Calculated properties

hexagonal HgNb2Ti4B10O2(0001) in No. 187 by r2SCAN -> E_vac − E_F 4.64 eV
In2Ti4N3 in P-3m1 by r2SCAN, for its lowest face -> E_surf 0.51 J/m2, work function Φ 3.90 eV
triclinic NiBiO3 in No. 2 by r2SCAN+U -> E_f -1.19 eV/atom
tetragonal AuReTaTi in No. 129 by r2SCAN -> shear modulus G 102 GPa, E 266 GPa
cubic SnZn6O8(100) in No. 225 by r2SCAN -> surface energy per unit area 0.73 J/m2
monoclinic AlInLiSbN4 in No. 7 by r2SCAN+rVV10 -> magnetic moment per atom 0.00 Bohr magnetons per atom
orthorhombic As4Se3 in No. 62 by r2SCAN+rVV10 -> D_calc 4.49 g cm⁻³, decomposition energy (negative if stable) 20 meV atom⁻¹, E_coh per atom 2.98 eV/atom
tetragonal PtPdCsGe2(001) in No. 119, slab: large by r2SCAN -> DFT-r2SCAN adsorption energy of atomic hydrogen 0.42 eV, E_ads of CO (r2SCAN) -0.37 eV, r2SCAN adsorption energy of H relative to that of CO 0.79 eV